Calculated properties

At the r2SCAN meta-GGA level, Mn3VPN5 (P21) shows a formation energy of -0.75 eV/atom.
According to r2SCAN meta-GGA, CoHfF6 (Fm-3m) has a magnetic moment of 0.00 μ_B/atom.
According to r2SCAN+U, Cs3CoFeO5 (Ama2) has a formation energy of -1.50 eV/atom.
At the r2SCAN0 level, CsBePO4 (Pnma) shows a calculated minimum direct band gap of 8.29 eV, a density ρ of 4.02 g cm⁻³ and a formation energy with respect to competing phases of -90 meV/atom.
At the HSE06 hybrid DFT level, Hg2NiPdS4 (C2/c) shows a calculated minimum direct band gap of 2.11 eV.
At the r2SCAN meta-GGA level, Y2Ir5B4 (Fmmm) shows an incompressibility of 232 GPa.
According to DFT (PBE), Na3BS3 (R32) has a formation energy with respect to competing phases of 29 meV/atom.
According to r2SCAN meta-GGA, Tl2PdF6 (Fm-3m) has a formation energy of -1.80 eV/atom.